| formula | space group | case | method | remark | result |
|---|---|---|---|---|---|
| Ac₂CoSnO₆ | C2/m | neutral V_O center (5-fold site), 30 atoms per supercell | r2SCAN | not the ground state | calculated widest DOS gap near the Fermi level EF 0.962 eV; calculated HOMO-LUMO energy gap ΔEHL 0.962 eV |
| SrBi₂SnO₆ | R3 | neutral V_Bi center (site 1 of 2), 30-site supercell, all Δμ = 0 relative to the elemental phases | r2SCAN | doubtful: two programs disagree under PBEsol | formation energy E_f 4.7 eV |